First-principles data

At the r2SCAN+rVV10 level, LiInSnCl4 in P21/m shows a magnitude of C<sub>Q</sub>(In) of 143 MHz, a highest In NQR frequency of 23.6 MHz, a V<sub>zz</sub> at the Sn nucleus of -17.4 ×10²¹ V/m² and an EFG asymmetry (Sn) of 0.14.

At the r2SCAN+rVV10 level, C5H9N3 in P212121 shows a heat of formation of -0.1 eV atom⁻¹.

According to r²SCAN, MnPd6Zn5 in Cmmm has a bulk modulus of 157 GPa.

According to r²SCAN, CoPd<sub>6</sub>Au in P4/mmm has an unscreened Drude plasma frequency ħω_p of 5.61 eV, a lowest unscreened intraband plasma energy over electric-field directions of 5.26 eV, a plasmonic quality factor −ε<sub>1</sub>/ε<sub>2</sub> at 633 nm of 0.69, a solar absorptance of an opaque sample of 29 %, a daylight transmittance of a 10 nm film of 22 % and a spectral width of the indefinite-permittivity range of 0.00 eV.

According to r²SCAN, LaYAgAu in F-43m has a second-order elastic constant C<sub>11</sub> of 103 GPa, a second-order elastic constant C<sub>12</sub> of 57.3 GPa and a second-order elastic constant C<sub>44</sub> of 17.2 GPa.

According to r²SCAN, Nb<sub>4</sub>WRh in P2/m has a ρλ figure of merit along the worst transport axis of 14.6 ×10⁻¹⁶ Ω m².

At the r2SCAN+rVV10 level, Pb<sub>2</sub>ReF<sub>8</sub> in P-1 shows a mean Bader basin volume V<sub>Bader</sub> of Pb of 20.8 Å³, a mean Bader basin volume V<sub>Bader</sub> of Re of 11.3 Å³ and a mean Bader basin volume V<sub>Bader</sub> of F of 12.7 Å³.

According to r²SCAN, Y<sub>3</sub>Mg<sub>3</sub>Ag<sub>2</sub>Au in P-62m has a distance between the nearest magnesium and gold atoms of 2.79 Å, a distance between the nearest magnesium and silver atoms of 2.93 Å and a distance between the nearest yttrium and gold atoms of 3.09 Å.

According to r²SCAN, PtAg<sub>5</sub>Zn<sub>6</sub> in Immm has a second-order elastic constant C<sub>11</sub> of 182 GPa, a second-order elastic constant C<sub>12</sub> of 108 GPa, a second-order elastic constant C<sub>13</sub> of 55.8 GPa, a second-order elastic constant C<sub>22</sub> of 125 GPa, a second-order elastic constant C<sub>23</sub> of 108 GPa and a second-order elastic constant C<sub>33</sub> of 170 GPa.

According to r²SCAN, inverse spinel magnesium orthostannate in Imma has a splitting of the top two valence bands of 0.00 eV.

At the r2SCAN+rVV10 level, Nb2IrS6 in C2/m shows a N(E<sub>F</sub>) with SOC of 0.16 per eV per atom and a cohesive energy E<sub>c</sub> including the spin-orbit interaction of 5.23 eV atom⁻¹.

At the r2SCAN+U level, FeIn2PuO8 in Cmmm shows a mean Bader effective charge Q<sub>B</sub> of Fe of 1.96 e, a mean Bader effective charge Q<sub>B</sub> of In of 2.02 e, a mean Bader effective charge Q<sub>B</sub> of Pu of 2.79 e and a mean Bader effective charge Q<sub>B</sub> of O of -1.10 e.

At the r2SCAN shifted to the HSE06 gap level, CdPtF<sub>6</sub> in P-31c shows a refractive index perpendicular to the c axis at 589 nm of 1.70 and a refractive index along the c axis at 589 nm of 1.72.

At the r²SCAN level, TaMoC in C2/m shows a shear modulus G of 151 GPa, a Young's modulus of 383 GPa, a ν of 0.26, a ρ<sub>calc</sub> of 12.2 g cm⁻³, a bulk modulus under hydrostatic loading of 271 GPa and a Ranganathan–Ostoja-Starzewski anisotropy index of 0.31.

According to r2SCAN+U, La<sub>2</sub>CoRhO<sub>6</sub> in C2/m has a N_5d(E<sub>F</sub>) of La in states/(eV·La atom) of 0.012, a N_4f(E<sub>F</sub>) of La in states/(eV·La atom) of 0.004, a N_3d(E<sub>F</sub>) of Co in states/(eV·Co atom) of 0.073, a N_4d(E<sub>F</sub>) of Rh in states/(eV·Rh atom) of 0.36 and a N_2p(E<sub>F</sub>) of O in states/(eV·O atom) of 0.044.

At the r²SCAN level, MoCo2Zn in P4/mmm shows a bulk modulus of 169 GPa.

According to r²SCAN, ordered Y<sub>2</sub>Mg<sub>0.5</sub>Zn<sub>2.5</sub> in P4/mmm has a real part of the dielectric constant at a wavelength of 633 nm of -4.7 and an imaginary part of the dielectric function at 633 nm of 18.

At the r²SCAN level, antiperovskite Mn<sub>3</sub>IrN in Pm-3m shows a mean Bader effective charge Q<sub>B</sub> of Mn of 1.02 e, a mean Bader effective charge Q<sub>B</sub> of Ir of -1.46 e and a mean Bader effective charge Q<sub>B</sub> of N of -1.59 e.

At the r²SCAN level, Ca<sub>2</sub>CuAl<sub>7</sub> in P-4m2 shows a bulk modulus of 65 GPa.

According to r²SCAN, NbVB in I4/mmm has a N_4d(E<sub>F</sub>) of Nb in states/(eV·Nb atom) of 0.48, a N_3d(E<sub>F</sub>) of V in states/(eV·V atom) of 0.63 and a N_2p(E<sub>F</sub>) of B in states/(eV·B atom) of 0.13.

According to r²SCAN, silver thioarsenate in Pmn2<sub>1</sub> has a B/G of 3.84, a v<sub>l</sub> of 3.60 km s⁻¹, a sound velocity v<sub>T</sub> (shear mode) of 1.58 km s⁻¹, an average acoustic velocity of 1.79 km s⁻¹, a Debye temperature θ<sub>D</sub> of 188 K and a κ<sub>min</sub> of 0.47 W/mK.

According to r2SCAN+U, CoFe2F8 in I-42m has a formation energy relative to the convex hull of 68 meV/atom and a ρ<sub>calc</sub> of 4.40 g cm⁻³.

According to r²SCAN, SrAg<sub>2</sub>In<sub>2</sub> in C2/m has an unscreened Drude plasma frequency ħω_p of 4.94 eV, a lowest unscreened intraband plasma energy over electric-field directions of 4.62 eV, an energy of the lowest plasmon mode of 9.85 eV, a plasmonic quality factor −ε<sub>1</sub>/ε<sub>2</sub> at 633 nm of 1.0, a solar absorptance of an opaque sample of 32 % and a daylight transmittance of a 10 nm film of 33 %.

At the HSE06 level, Cs<sub>2</sub>YCu<sub>3</sub>F<sub>12</sub> in C2/m shows a calculated bandgap of 0.0 eV.

According to r2SCAN+rVV10, CsNdTe<sub>2</sub> in R-3m has a second-order elastic constant C<sub>11</sub> of 51.8 GPa, a second-order elastic constant C<sub>12</sub> of 14.6 GPa, a second-order elastic constant C<sub>13</sub> of 19.9 GPa, a second-order elastic constant C<sub>33</sub> of 52.8 GPa, a second-order elastic constant C<sub>44</sub> of 20.7 GPa and a second-order elastic constant C<sub>14</sub> of 9.4 GPa.

According to r2SCAN+rVV10, ordered SrSe<sub>0.5</sub>S<sub>0.5</sub> in P4/nmm has an effective mass of electrons in the (001) plane of 0.40 m_e and a m<sub>e</sub>* along c of 0.43 m_e.

At the r2SCAN+rVV10 level, NaTcBr5 in C2/c shows a V<sub>zz</sub> at the Na nucleus of -0.83 ×10²¹ V/m², an EFG asymmetry (Na) of 0.65, a magnitude of C<sub>Q</sub>(Na) of 2.09 MHz, a highest Na NQR frequency of 1.12 MHz, a V<sub>zz</sub> at the Tc nucleus of 9.22 ×10²¹ V/m² and an EFG asymmetry (Tc) of 0.45.

At the r²SCAN level, ZrBeSi in P6<sub>3</sub>/mmc shows an atomic volume of 15 A^3/atom.

At the r2SCAN+rVV10 level, La<sub>3</sub>RuBi in Pm shows a distance between the nearest lanthanum and ruthenium atoms of 2.43 Å and a distance between the nearest lanthanum and bismuth atoms of 3.35 Å.

According to r2SCAN+U, Ba<sub>2</sub>FeRhO<sub>6</sub> in Fm-3m has a N_5d(E<sub>F</sub>) of Ba in states/(eV·Ba atom) of 0.047, a N_3d(E<sub>F</sub>) of Fe in states/(eV·Fe atom) of 0.13, a N_4d(E<sub>F</sub>) of Rh in states/(eV·Rh atom) of 1.25 and a N_2p(E<sub>F</sub>) of O in states/(eV·O atom) of 0.21.

At the r²SCAN level, zinc antimonate in P4<sub>2</sub>/mnm shows a splitting of the top two valence bands of 0.00 eV.

According to r2SCAN+U+rVV10, Rb<sub>3</sub>TlMn<sub>2</sub>Br<sub>8</sub> in P-3m1 has a distance between the nearest manganese and bromine atoms of 2.43 Å, a distance between the nearest thallium and bromine atoms of 3.11 Å and a distance between the nearest rubidium and bromine atoms of 3.25 Å.